Computed values

According to ωB97X-D3(BJ), the product complex of the gas-phase reaction Zr(N(CH3)2)4 + Si(OH)(NH2)3 → Zr(OSi(NH2)3)(N(CH3)2)3 + HN(CH3)2 (singlet; second reactant: a molecular model of a silanol on nitride; surface modeled: silicon nitride) has a Zr–N separation for the bond that undergoes scission in the reaction of 2.50 Å, a Mayer bond index of the Zr-N bond that the reaction cleaves of 0.27, a H–O separation for the bond that undergoes scission in the reaction of 2.80 Å, a Mayer bond index of the H-O bond that the reaction cleaves of 0.00, a Zr–O distance (bond formed in the reaction) of 2.00 Å and a Mayer bond order of the Zr–O bond formed in the reaction of 0.81.

At the ωB97X-D3(BJ) level, the transition state of the gas-phase reaction Zr(N(CH3)2)4 + SiH3NHSiH3 → Zr(N(SiH3)2)(N(CH3)2)3 + HN(CH3)2 (singlet path; second reactant: a molecular model of an imide bridge; surface modeled: silicon nitride) shows a length of the breaking Zr–N bond of 2.22 Å, a Mayer bond order of the breaking Zr–N bond of 0.61, a length of the breaking H–N bond of 1.20 Å, a Mayer bond order of the breaking H–N bond of 0.53, a forming Zr–N bond length of 2.43 Å and a Mayer bond order (MBO) of the Zr–N bond being formed of 0.37.

According to B3LYP-D4/C-PCM, Zr(OH)₃-NH₂ in water (before any attack on the bond shown by the dash, its lowest tautomer has a proton moved) has a Zr–N(leaving group) distance of 2.323 Å.

At the B3LYP-D4/C-PCM level, the second intermediate in the aqueous cleavage of the Zr-N bond of ZrF3-NHZr(OH)3 (a cluster model of the oxidised surface of a nitride of Zr) by HF2⁻ (3 further explicit waters, etchant at 1 mol/L, a path on which the metal first binds the new group; at this point: with the bond whole and a new group other than water on the metal) shows a Zr–N(leaving group) distance of 2.284 Å.

According to ωB97X-D3(BJ), gaseous Zr(NCO)4⁻ (doublet, anion of: tetrakis(isocyanato)zirconium) has a Zr–N distance (center to ligand) of 2.122 Å, a smallest N–Zr–N valence angle of 100 degrees and a maximum N–Zr–N valence angle of 131 degrees.

According to B3LYP-D4/C-PCM, the first intermediate in the aqueous cleavage of the Zr-N bond of ZrF3-NHZr(OH)3 (a cluster model of the oxidised surface of a nitride of Zr) by HF2⁻ (3 further explicit waters, etchant at 1 mol/L, a path on which the metal first binds the new group; at this point: with the bond whole and a new group other than water on the metal) has a Zr–N(leaving group) distance of 2.329 Å, a Zr–O distance to the incoming group of 2.089 Å and an angle between the newly formed bond and the leaving-group bond of 91 degrees.